The reaction Hf* + 4 F* + NH3(g) → HfF4(NH3)(g) at the added Hf atom (originally bonded to 6 F) on HfF4(100) with one added HfF4 unit (1.52 nm² cell) was studied in HSE06-D3(BJ)//r²SCAN+rVV10 (remark: not checked against measurements), where its overall reaction energy per removed atom equals 0.63 eV.

The reaction In* + 3 F* + 2 HCl(g) → In vacancy + InFCl2(g) + 2 HF(g) at a top In atom (originally bonded to 3 O and 3 F) on fluorinated bixbyite In2O3(111), with 3.4 F per nm² (1.78 nm² cell) was studied in RPBE//r²SCAN+rVV10 (remark: r2SCAN+rVV10 missed its lab check on which materials etch), where its overall reaction energy per removed atom equals 2.72 eV.

Within HSE06-D3(BJ)//r²SCAN+rVV10, the etch reaction ZrF4(s) + 2 Hhfac(g) → ZrF2(hfac)2(g) + 2 HF(g) of ZrF₄(s) (C2/c) (remark: only r2SCAN+rVV10 has a lab check's verdict) is found to have an overall reaction energy per removed atom of 1.94 eV.

The reaction Al* + 3 F* + 2 PMe3(g) → Al vacancy + AlF3(PMe3)2(g) at a top Al atom (originally bonded to 3 F and 3 O) on fluorinated α-Al2O3(0001), with 10.2 F per nm² (in a rebuilt form of the surface, 1.37 nm² cell) was studied in r²SCAN+rVV10 (remark: not checked against measurements; the starting site has a lower form; the surface has many rebuilt forms, and lower ones may exist), where its overall reaction energy per removed atom equals 2.40 eV.

Within HSE06-D3(BJ)//r²SCAN+rVV10, the reaction Hf* + 4 F* + HI(g) → Hf vacancy + HfF3I(g) + HF(g) at a top Hf atom (originally bonded to already come out onto the surface, 6.3 Å from its site, and has 6 F) on fluorinated (-111) facet of m-HfO₂ carrying 18.3 F per square nanometre (surface: rebuilt, cell area: 1.31 nm²) (remark: r2SCAN+rVV10 missed its lab check on which materials etch; the surface has many rebuilt forms, and lower ones may exist; the surface is metastable, as it has a lower form) is found to have an overall reaction energy per removed atom of 2.87 eV.

Within HSE06-D3(BJ)//r²SCAN+rVV10, the reaction Zn* + 2 HCl(g) + en(g) → Zn vacancy holding 2 H + ZnCl2(en)(g) (en = ethylenediamine) at a top Zn atom (originally bonded to 3 O) on ZnO(10-10) (wurtzite, P6_3mc, bare surface) (1.34 nm² supercell) (remark: not checked against measurements) is found to have an overall reaction energy per removed atom of -2.87 eV.

Within r²SCAN+rVV10, the etch reaction AlF3(s) + 2 NH3(g) → AlF3(NH3)2(g) of AlF₃(s) (R-3c) is found to have an overall reaction energy per removed atom of 0.59 eV.

Within RPBE//r²SCAN+rVV10, the reaction Mn* + 2 Cl* + 2 CH4(g) → Mn vacancy + Mn(CH3)2(g) + 2 HCl(g) at a top Mn atom (originally bonded to 5 Cl) on MnCl₂ surface with (10-14) orientation (1.58 nm² supercell) (remark: r2SCAN+rVV10 missed its lab check on which materials etch) is found to have an overall reaction energy per removed atom of 5.34 eV.